Computed values

With G0W0@ωB97X-D3(BJ)//ωB97X-D3(BJ), we obtain for gaseous Zr(OtBu)2 (name: bis(tert-butoxo)zirconium) (remark: not checked against measurements; spin-contaminated) a binding energy of occupied level 1 (counted from the highest, with levels of like energy grouped) of 5.8 eV, a binding energy of occupied level 2 (counted from the highest, with levels of like energy grouped) of 10.4 eV, a binding energy of occupied level 3 (counted from the highest, with levels of like energy grouped) of 10.6 eV, a binding energy of occupied level 4 (counted from the highest, with levels of like energy grouped) of 12.6 eV, a binding energy of occupied level 5 (counted from the highest, with levels of like energy grouped) of 13.1 eV and a binding energy of occupied level 6 (counted from the highest, with levels of like energy grouped) of 13.2 eV.

With G0W0@ωB97X-D3(BJ)//ωB97X-D3(BJ), we obtain for gaseous S(NHMe)(NEtMe) (name: (ethylmethylamido)(methylamido)sulfur) a binding energy of occupied level 1 (counted from the highest, with levels of like energy grouped) of 8.6 eV, a binding energy of occupied level 2 (counted from the highest, with levels of like energy grouped) of 8.8 eV, a binding energy of occupied level 3 (counted from the highest, with levels of like energy grouped) of 9.8 eV, a binding energy of occupied level 4 (counted from the highest, with levels of like energy grouped) of 12.0 eV, a binding energy of occupied level 5 (counted from the highest, with levels of like energy grouped) of 12.5 eV and a binding energy of occupied level 6 (counted from the highest, with levels of like energy grouped) of 13.3 eV.